crystal	space group	system	theory	calculated lowest direct band-gap energy E_dir [eV]
MgSO₄	I4₁/amd	-	HISS	9.230
YKO₂(112̄0) slab	P6₃/mmc	3.4 Å thick	N12-SX	3.510